First-principles data

SOGGA predicts that TaTiGe2Si2 (C2/m, monoclinic) has a calculated band-gap energy of 0.00 eV.